Crystal  Symmetry  Case  Method  Result
Ba3Mg2Cu2Bi4  P-3m1  +2% biaxial strain in the (0001) plane  SevenNet-l3i5+D3(BJ) (machine-learned potential)  cell volume per atom 32.1 Å³ per atom
La3Au2  R-3c, No. 167  -  PET-OMAD-S (machine-learned potential)  cell volume per atom 28.7 Å³ per atom
CsNaPdSi2  P-6m2, No. 187  -  DFT-r2SCAN  E_f 0.03 eV/atom
NiCr2TiSe6  R3, No. 146  -  PET-OMat-S (machine-learned potential)  elastic stiffness constant C44 44.27 GPa; Poisson's ratio (Voigt–Reuss–Hill average) 0.306; longitudinal wave velocity of the polycrystalline aggregate 4.436 km s⁻¹; polycrystalline transverse sound velocity 2.343 km s⁻¹; elastic-constant Debye temperature T_D 289.4 K
TaNbAsO7F  Amm2, No. 38  -  SevenNet-l3i5 (machine-learned potential)  E_f -2.18 eV/atom
Co2Ag3Cu3  Amm2  +4.5% shear strain between [010] and [001]  DFT-PBEsol  density of states within about 0.2 eV of the Fermi energy 1.015 states/eV per atom; spin polarisation near the Fermi level -70.69 %; maximum site-projected spin moment 1.538 Bohr magnetons; strain energy 6.308 meV atom⁻¹; shearing stress 3.401 GPa
WAg  Pm-3m  at 9 GPa  DFT-PBEsol  cell volume per atom 15.4 Å³ per atom
Hf5ZrZn2O2  Amm2, No. 38  pressurized to 4 GPa  DFT-r2SCAN  first-shell Zr bond distance (max.) 2.270 Å; volumetric change -2.403 %
ordered Ge0.6Sn0.4Se  I4/mmm, No. 139  -  DFT-PBEsol  cell volume per atom 23.7 Å³ per atom
Cs2La2TeSe3  P3m1, No. 156  (11-20)-plane biaxial strain: +2%  SevenNet-0+D3(BJ) (machine-learned potential)  cell volume per atom 37.9 Å³ per atom
AgSb2Br12  P-1  -  r²SCAN+D3(BJ)  bulk modulus B_0 15 GPa
Sc3TlO  Pm-3m, No. 221  -  DFT-HSE06  theoretical band gap E_g 0.00 eV
WCo4Al3  I4/mmm  -  TM  E_f -0.43 eV/atom
W2Co3PtNi2  Pmm2, No. 25  constrained to the Fe2Co3PtNi2 lattice  r²SCAN+rVV10  theoretical band gap E_g 0.00 eV
MgCd2Zn2O5  I-4m2, No. 119  (001)-plane biaxial strain: +1.6%  SCAN+rVV10  theoretical minimum direct band gap 0.783 eV
ScCuZnAl  F-43m, No. 216  -  DFT-PBEsol  minimum optical phonon frequency ω_min at the Γ point (imaginary modes negative) 130.8 cm⁻¹